crystal; space group; case; functional; remark; electron work function [eV]
barium molybdenum telluride BaMo₃Te₃; -; thin (0001)-oriented layer, about 11 Å thick; HSE06; doubtful: this k-mesh is coarse for a metal; 3.2
SrLa7; Immm; (010) surface, 11.4 Å film; r²SCAN; -; 2.9
Ni₃Au₂CuSn₆ intermetallic; P-31m, trigonal; (11-20) surface, 3.5 Å film; r²SCAN; -; 4.6
Pd₄Ag₃Ga intermetallic; I4/mmm, tetragonal; (100) surface, 4.2 Å film; HSEsol; doubtful; 4.7
IrAuSn₄ intermetallic; P4/mmm, tetragonal; (101) surface, 3.8 Å film; r2SCAN+SOC; -; 4.3
(010) MoPt2-type WPt₂ surface; -; 3.9 Å film; r²SCAN; -; 5.4
Ca₃Mg₂Ga intermetallic; Cmmm, orthorhombic; (100) surface, 8.0 Å film; r2SCAN+SOC; -; 3.2
V8Sn; I4/mmm; (101) surface, 8.6 Å film; LDA; -; 3.5
V3Mo2Cr4; P-3m1; (10-10) surface, 3.6 Å film; r²SCAN; -; 4.1
europium gold germanide EuAu₂Ge₂; I4/mmm, tetragonal; (100) surface, 6.6 Å film; HISS; -; 4.2
(11-20) Ti₂Cr₂CN₃ surface; R-3m, rhombohedral; 7.4 Å film; HSE06; doubtful; 3.9
Sc3BiTe2; I4/mmm; (110) surface, 5.8 Å film; HSEsol; -; 3.7
Ti₅Fe₄Ga intermetallic; P4/mmm, tetragonal; (101) surface, 11.5 Å film; r²SCAN; -; 3.8
LaRhIn₂ intermetallic; Cmcm, orthorhombic; (001) surface, 4.0 Å film; optB88-vdW; -; 3.9
Y4ScS4; I4/m; (100) surface, 8.4 Å film; HISS; -; 2.3
MgAg₈Sn₂ intermetallic; C2/m, monoclinic; (110) surface, 3.9 Å film; vdW-DF2; -; 4.4